At the PBE0-D3(BJ)/SMD//B3LYP-D4 level, the reaction of aqueous OH⁻ with Si(OSiH₃)₃-H (a cluster model of the native oxide on silicon) that breaks the Si-H bond (associative pathway, 3 additional explicit waters, etchant concentration 1 mol/L) (remark: this method missed its lab check) shows a G(reactant complex) − G(separated reactants) at 25 °C of 41.5 kJ/mol, a Gibbs free energy of the first transition state (Si-O bond formation and H transfer) relative to the separated reactants at 25 °C of 46.2 kJ/mol, a relative Gibbs energy of intermediate 1 (adduct, 25 °C, separated reactants = 0) of 9.4 kJ/mol, a G(TS2) − G(separated reactants) for the Si–H bond-breaking step at 25 °C of 48.9 kJ/mol, a Gibbs energy of the 2nd intermediate with respect to the infinitely separated reactants at 25 °C (bond ruptured, new group attached to the centre) of 22.3 kJ/mol and a Gibbs free energy change at 25 °C from the separated reactants to the third transition state (2 H transfers) of 24.4 kJ/mol.
At the PBE0-D3(BJ)/SMD//B3LYP-D4 level, the reaction of H₃PO₄(aq) with the silicon nitride model cage Si₄(NH)₆ that breaks the Si–N bond of Si(NH₂)-NH at one corner (remaining corners terminated with H) (adduct-free direct pathway, 1 M etchant, 3 added explicit waters) (remark: this method missed its lab check) shows a G(reactant complex) − G(separated reactants) at 25 °C of -20.2 kJ/mol, a ΔG(separated reactants → TS, 25 °C) for concerted Si–O formation and Si–N cleavage of 3.6 kJ/mol and a Gibbs free energy of the product complex relative to the separated reactants at 25 °C of -144.2 kJ/mol.
At the r2SCAN-D4/SMD//B3LYP-D4 level, HF₂⁻-induced splitting of Ge(OH)₂F-SiH₃ (SiGe model cluster) at its Ge–Si bond under aqueous conditions (associative pathway, 3 additional explicit waters, etchant concentration 1 mol/L) (remark: this method missed its lab check) shows a G(reactant complex) − G(separated reactants) at 25 °C of 9.6 kJ/mol, a Gibbs free energy of the first transition state (Ge-F bond formation and H transfer) relative to the separated reactants at 25 °C of 15.0 kJ/mol, a relative Gibbs energy of intermediate 1 (adduct, 25 °C, separated reactants = 0) of -2.1 kJ/mol, a Gibbs free energy of TS2 (Ge–F bond formation with H transfer) relative to the separated reactants at 25 °C of 51.9 kJ/mol, a G(INT2, adduct) − G(separated reactants) at 25 °C of 19.5 kJ/mol and a relative Gibbs energy of TS3 (Ge-Si scission, 25 °C, separated reactants = 0) of 142.9 kJ/mol.
At the ωB97M-V/SMD//B3LYP-D4 level, the aqueous-phase reaction in which the HO₂⁻ anion oxidizes the Si-H bond of a Si(SiH₃)₂F-H cluster used to model silicon (stepwise oxidation mechanism, 3 additional explicit waters, etchant concentration 1 mol/L) (remark: this method missed its lab check) shows a G(reactant complex) − G(separated reactants) at 25 °C of 7.4 kJ/mol, a G(adduct intermediate) − G(separated reactants) at 25 °C of -29.4 kJ/mol and a Gibbs free energy of the product complex relative to the separated reactants at 25 °C of -451.0 kJ/mol.
At the r2SCAN-D4/SMD//B3LYP-D4 level, Si–O bond cleavage in Si(OSiH₃)(OH)F-OSiH₃ (a cluster model of SiO₂) by HF together with H₃O⁺ in aqueous solution (3 more waters included explicitly, 1 mol dm⁻³ etchant with its components already associated, proceeds associatively) (remark: this method missed its lab check) shows a G(reactant complex) − G(separated reactants) at 25 °C of 28.1 kJ/mol, a Gibbs free energy of the first transition state (Si-F bond formation and H transfer) relative to the separated reactants at 25 °C of 52.4 kJ/mol, a relative Gibbs energy of intermediate 1 (adduct, 25 °C, separated reactants = 0) of 35.6 kJ/mol, a ΔG‡(TS2, H transfer) measured from the separated reactants at 25 °C of 37.4 kJ/mol, a G(INT2, adduct) − G(separated reactants) at 25 °C of 33.9 kJ/mol and a relative Gibbs energy of TS3 (Si-O scission, 25 °C, separated reactants = 0) of 43.8 kJ/mol.
At the LC-ωPBE-D3(BJ)/SMD//B3LYP-D4 level, the aqueous reaction Si(NH₂)₃-N(SiH₃)₂ + OH⁻ (Si–N scission, SiN_x cluster model) (associative pathway, 3 additional explicit waters, etchant concentration 1 mol/L) (remark: this method missed its lab check) shows a G(reactant complex) − G(separated reactants) at 25 °C of 35.3 kJ/mol, a Gibbs free energy change at 25 °C from the separated reactants to transition state 1 (Si-O bond-forming step) of 67.1 kJ/mol, a G(adduct intermediate) − G(separated reactants) at 25 °C of 44.6 kJ/mol, a G(TS2) − G(separated reactants) for the Si–N bond-breaking step at 25 °C of 67.0 kJ/mol and a Gibbs free energy of the product complex relative to the separated reactants at 25 °C of -13.8 kJ/mol.
According to ωB97M-V/SMD//B3LYP-D4, the aqueous cleavage of the Si-N bond of Si(NH2)3-NH2 (a cluster model of silicon nitride) by NH2OH (by its O) (associative pathway, 3 additional explicit waters, etchant concentration 1 mol/L) (remark: this method missed its lab check) has a G(reactant complex) − G(separated reactants) at 25 °C of 13.6 kJ/mol, a Gibbs free energy change at 25 °C from the separated reactants to transition state 1 (Si-O bond-forming step) of 63.3 kJ/mol, a G(adduct intermediate) − G(separated reactants) at 25 °C of -0.6 kJ/mol, a G(TS2) − G(separated reactants) for the Si–N bond-breaking step at 25 °C of 3.8 kJ/mol and a Gibbs free energy of the product complex relative to the separated reactants at 25 °C of -42.7 kJ/mol.
At the ωB97M-V/C-PCM//B3LYP-D4 level, H₃O⁺-assisted hydrolysis of Si(OSiH₃)₂(CH₃)–OSiH₃ (a cluster mimicking low-k organosilica) at the Si–O bond in water (associative pathway, 3 additional explicit waters, etchant concentration 1 mol/L) (remark: this method missed its lab check; probably too high, as the hydronium must stay beside the bond) shows a G(reactant complex) − G(separated reactants) at 25 °C of 48.9 kJ/mol, a Gibbs free energy of the first transition state (Si-O bond formation and H transfer) relative to the separated reactants at 25 °C of 99.9 kJ/mol, a G(adduct intermediate) − G(separated reactants) at 25 °C of 86.1 kJ/mol, a G(TS2) − G(separated reactants) for the Si–O bond-breaking step at 25 °C of 90.1 kJ/mol and a Gibbs free energy of the product complex relative to the separated reactants at 25 °C of 65.3 kJ/mol.
According to PBE0-D3(BJ)/SMD//B3LYP-D4, the aqueous cleavage of the Ti-O bond of Ti(OH)2F-OTi(OH)3 (a cluster model of TiO2) by HCl (3 further explicit waters, etchant at 1 mol/L, its parts already together, a path on which the metal first binds the new group) (remark: this method missed its lab check; includes the metal's uptake of water; the metal may hold too few waters; forms with a further bridge, which can be much lower, were left out) has a G(reactant complex) − G(separated reactants) at 25 °C of -18.3 kJ/mol, a Gibbs free energy change at 25 °C from the separated reactants to transition state 1 (Ti-Cl bond-forming step) of 4.8 kJ/mol, a relative Gibbs energy of intermediate 1 (bond intact, new group other than H2O on the metal center, 25 °C, separated reactants = 0) of -20.0 kJ/mol, a ΔG‡(TS2, H transfer) measured from the separated reactants at 25 °C of 4.1 kJ/mol, a free energy of intermediate 2, with the bond unbroken and a new non-aqua ligand on the metal centre, relative to the isolated reactants at 25 °C of 2.3 kJ/mol and a relative Gibbs energy of TS3 (Ti-O scission, 25 °C, separated reactants = 0) of 13.8 kJ/mol.
At the ωB97M-V/SMD//B3LYP-D4 level, aqueous-phase acidic hydrolysis of the silicon–nitrogen bond by H₃O⁺ in silicon nitride modeled as the Si(NH₂)(OH)₂-NH₂ cluster (associative pathway, 3 additional explicit waters, etchant concentration 1 mol/L) (remark: this method missed its lab check) shows a G(reactant complex) − G(separated reactants) at 25 °C of -18.3 kJ/mol, a Gibbs free energy change at 25 °C from the separated reactants to transition state 1 (Si-O bond-forming step) of 0.6 kJ/mol, a relative Gibbs energy of intermediate 1 (adduct, 25 °C, separated reactants = 0) of -19.8 kJ/mol, a G(INT2, adduct) − G(separated reactants) at 25 °C of -2.3 kJ/mol, a Gibbs energy of the third reaction intermediate (adduct) minus the summed Gibbs energies of the individual reactants at 25 °C of -72.8 kJ/mol and a G_rel of the 4th TS (Si–N bond-breaking step, 25 °C, separated reactants as reference) of -43.6 kJ/mol.
According to PBE0-D3(BJ)/SMD//B3LYP-D4, the oxidative attack of H₂O₂ on the In–P bond of the InCl₂(H₂O)–PH₂ cluster model of InP in water (stepwise oxidation mechanism, 3 additional explicit waters, etchant concentration 1 mol/L) (remark: this method missed its lab check; includes the metal's uptake of water; the metal may hold too few waters) has a G(reactant complex) − G(separated reactants) at 25 °C of 8.0 kJ/mol, a free energy of activation for step 1 (hydrogen transfer) relative to the separate reactants at 25 °C of 76.2 kJ/mol, a Gibbs energy of the first intermediate relative to the separated reactants (with the bond whole and no new group other than water on the metal, 25 °C) of 43.3 kJ/mol, a Gibbs free energy of TS2 (In–O bond formation with H transfer) relative to the separated reactants at 25 °C of 86.2 kJ/mol, a free energy of intermediate 2, with the bond unbroken and a new non-aqua ligand on the metal centre, relative to the isolated reactants at 25 °C of 38.4 kJ/mol and a Gibbs energy of the third transition state relative to the separated reactants (P-O forms, In-P breaks and O-O breaks, 25 °C) of 104.7 kJ/mol.
At the PBE0-D3(BJ)/SMD//B3LYP-D4 level, the oxidation of the Si–H bond in SiHF₂-H by HO₂⁻ in water (stepwise oxidation mechanism, 3 additional explicit waters, etchant concentration 1 mol/L) (remark: this method missed its lab check) shows a G(reactant complex) − G(separated reactants) at 25 °C of 21.6 kJ/mol, a relative Gibbs energy of intermediate 1 (adduct, 25 °C, separated reactants = 0) of -52.4 kJ/mol, a G(INT2, adduct) − G(separated reactants) at 25 °C of 7.0 kJ/mol, a Gibbs energy of the third transition state relative to the separated reactants (Si-O forms and Si-O breaks, 25 °C) of 27.8 kJ/mol, a Gibbs energy of the third reaction intermediate (adduct) minus the summed Gibbs energies of the individual reactants at 25 °C of 4.9 kJ/mol and a free energy of TS4 (4 hydrogen transfers) relative to the isolated reactants at 25 °C of 11.7 kJ/mol.
At the ωB97M-V/SMD//B3LYP-D4 level, NH₂O⁻-mediated cleavage of the Si-O bond of Si(OH)₃-OH in water (associative pathway, 3 additional explicit waters, etchant concentration 1 mol/L) (remark: this method missed its lab check) shows a G(reactant complex) − G(separated reactants) at 25 °C of -29.9 kJ/mol, a Gibbs free energy change at 25 °C from the separated reactants to transition state 1 (Si-O bond-forming step) of 14.6 kJ/mol, a G(adduct intermediate) − G(separated reactants) at 25 °C of 3.7 kJ/mol, a G(TS2) − G(separated reactants) for the Si–O bond-breaking step at 25 °C of 40.3 kJ/mol and a Gibbs free energy of the product complex relative to the separated reactants at 25 °C of -9.1 kJ/mol.
At the ωB97M-V/SMD//B3LYP-D4 level, the Si–N bond-breaking reaction of Si(NHSiH₃)₃-NH₂ (a cluster representing silicon nitride) with F⁻ and NH₄⁺ in water (3 more waters included explicitly, 1 mol dm⁻³ etchant with its components already associated, proceeds associatively) (remark: this method missed its lab check) shows a G(reactant complex) − G(separated reactants) at 25 °C of 30.2 kJ/mol, a Gibbs free energy change at 25 °C from the separated reactants to transition state 1 (Si-F bond-forming step) of 45.1 kJ/mol, a G(adduct intermediate) − G(separated reactants) at 25 °C of -13.6 kJ/mol, a G(TS2) − G(separated reactants) for the Si–N bond-breaking step at 25 °C of 5.2 kJ/mol and a Gibbs free energy of the product complex relative to the separated reactants at 25 °C of -20.9 kJ/mol.
At the ωB97M-V/C-PCM//B3LYP-D4 level, the aqueous cleavage of the Ge-Ge bond of GeH(GeH3)(SiH3)-GeH3 (a cluster model of SiGe) by OH⁻ (3 further explicit waters, etchant at 1 mol/L, direct path with no adduct) (remark: this method missed its lab check) shows a G(reactant complex) − G(separated reactants) at 25 °C of 37.5 kJ/mol, a Gibbs free energy of TS1 (Ge–O formation, Ge–Ge cleavage and H transfer) relative to the separated reactants at 25 °C of 84.1 kJ/mol, a ΔG of the intermediate vs. separated reactants (bond broken, new group bound to the center, 25 °C) of 84.1 kJ/mol, a ΔG‡(TS2, H transfer) measured from the separated reactants at 25 °C of 107.1 kJ/mol and a Gibbs free energy of the product complex relative to the separated reactants at 25 °C of 49.0 kJ/mol.
At the PBE0-D3(BJ)/SMD//B3LYP-D4 level, the aqueous-phase reaction in which the HO₂⁻ anion oxidizes the Si-H bond of a SiH₂(SiH₃)-H cluster used to model silicon (stepwise oxidation mechanism, 3 additional explicit waters, etchant concentration 1 mol/L) (remark: this method missed its lab check) shows a G(reactant complex) − G(separated reactants) at 25 °C of 28.2 kJ/mol, a Gibbs free energy change at 25 °C from the separated reactants to transition state 1 (Si-O bond-forming step) of 32.0 kJ/mol, a G(adduct intermediate) − G(separated reactants) at 25 °C of 23.3 kJ/mol, a free energy of the second transition state (H–O bond forming, Si–H and O–O bonds breaking, hydrogen transfer) with respect to the isolated reactants at 25 °C of 68.7 kJ/mol and a Gibbs free energy of the product complex relative to the separated reactants at 25 °C of -412.7 kJ/mol.